Within AM05, KNaS (space group P6_3/mmc, #194) is found to have a calculated smallest direct gap of 2.314 eV.
Mg6S2Te3Se (space group P1, #1) was studied in DFT (LDA), where its mean atomic volume equals 27.8 Å^3/atom.
Within PET-OMAD-S (machine-learned potential), HfIrAg2 (space group P4/mmm, #123) (remark: without LO-TO splitting) is found to have a highest phonon wavenumber at q = 0 (without LO–TO splitting) of 196 1/cm.
TaNb3N4 (space group Cm, #8) was studied in DFT-r2SCAN, where its highest Γ-point phonon frequency of the simulation cell equals 604.5 1/cm.
Within DFT-PBEsol, NiAu3In2 (space group P-3m1, #164) is found to have a mean atomic volume of 17.2 Å^3/atom.
Zr2SnS2Se4 (space group P3m1, #156) was studied in rVV10, where its min. optical phonon freq. at Γ (imag. as negative) equals 20.32 1/cm.
Mg2AuGaSe4 (space group I-42m, #121) (at 8 GPa) was studied in DFT-r2SCAN, where its mean atomic volume equals 22.7 Å^3/atom.
TaNb3BiN3 (space group Cm, #8) was studied in DFT-HSE06, where its calculated E_gap equals 0.00 eV.
InAl2P2Sb (space group I-4m2, #119) was studied in DFT-PBEsol, where its ΔE_f equals -0.25 eV atom⁻¹.
MgZr2Al (space group I4/mmm, #139) was studied in DFT-r2SCAN, where its density equals 4.741 g/cm3, its mean NN distance equals 3.050 angstrom, its cell length a equals 4.405 angstrom, its lattice parameter c equals 8.439 angstrom and its mean bond length between the Mg site and its 12 nearest neighbours equals 3.071 angstrom.
CaCdVO4 (space group Cm, #8) was studied in DFT-r2SCAN, where its mean atomic volume equals 13.6 Å^3/atom.
Cs2KCoH6 (space group Fm-3m, #225) was studied in MACE-MPA-0 (machine-learned potential), where its ΔE_f equals -0.22 eV atom⁻¹.
TaCu2Al (space group P4/mmm, #123) (on the lattice of TaRh2Al) was studied in AM05, where its calculated E_gap equals 0.00 eV.
TiPd5Si4 (space group P4/mmm, #123) was studied in r²SCAN+D3(BJ)-ATM, where its calculated E_gap equals 0.00 eV.
Na2CdZn3AlGaSe8 (space group P1, #1) (on the lattice of Na2CdZn3AlGaS8) was studied in DFT-PBEsol, where its mean NN distance equals 2.400 angstrom and its first-shell ⟨d⟩ at the Se site equals 2.459 angstrom.
Within DFT-r2SCAN, Ti2CuPtGa2 (space group P-6m2, #187) is found to have a ρλ product along [001] of 4.710 10⁻¹⁶ Ω m².